Calculated properties

Calculations on a C atom occupying an O lattice site complexed with a P atom occupying a Si lattice site in alpha-quartz SiO₂ (P3₂21) (charge +1, spin 1, about C1 symmetry, nucleus: O with 1 P at 1.53 Å and 1 Si at 1.68 Å, 2.66 Å from the atom with the most spin) with HSE06 yield a net p spin on the atom (in its PAW sphere) of 0.042 electrons.